Simulation summary

Calculations on BiS2 (C2/m) with HSE06+D3 yield an average Bi-site bond length (3 nearest neighbors) of 2.722 Å.